DFT results

Li2RhGa (space group I-4m2), neutral Rh-on-Ga antisite, under -3% of biaxial strain in the (001) plane, 32-atom cell; DFT-PBEsol; density of states within about 0.4 eV of the Fermi level: 0.387 states/eV per atom
LaBiAl2O6 (space group I-42m), (100) surface, 10.7 Å film; HSE06@PBE; computed smallest direct gap: 3.882 eV
MnNiTi2O6 (space group R3); DFT-PBE (remark: not the ground state); net moment: 0.70 μB per atom
EuF2 (space group Fm-3m), S substituting for F, 1 in 16; DFT-PBEsol; lattice constant a: 5.832 Å; mean distance from the doped site to its 4 nearest neighbours: 2.617 Å; change in volume per atom: 4.324 %